DFT results

- Cd2Zn3Te5 (space group I-4m2): PBEsol (remark: doubtful) low-frequency dielectric constant 11.8
- rhombohedral Mg3ZnSTe3 (space group R3m): PBEsol low-frequency dielectric constant 8.8
- monoclinic Al4GeO8 (space group C2/m): PBEsol low-frequency dielectric constant 8.8
- triclinic K3LuBrCl5 (space group P1): PBEsol low-frequency dielectric constant 6.5
- rhombohedral SrCaBi2O6 (space group R3), -2.25% biaxial strain parallel to (10-10), zero out-of-plane strain: r²SCAN low-frequency dielectric constant 20.4
- cubic Cs6OTe2 (space group Fm-3m): PBEsol low-frequency dielectric constant 11.7
- monoclinic Na2MgZrSe4 (space group P2/m): PBEsol (remark: doubtful) low-frequency dielectric constant 40.1
- tetragonal B5N4As (space group I-4): PBEsol low-frequency dielectric constant 8.3
- rhombohedral KCuCl2 (space group R-3m): PBEsol low-frequency dielectric constant 3.5
- rhombohedral RbLi2InBr6 (space group R-3): r²SCAN low-frequency dielectric constant 7.0
- monoclinic Sc4SnO8 (space group C2/m), in the unit cell of Sc4GeO8: r²SCAN low-frequency dielectric constant 12.9
- monoclinic Na2CdSnS3Se (space group Cm): PBEsol (remark: doubtful) low-frequency dielectric constant 7.7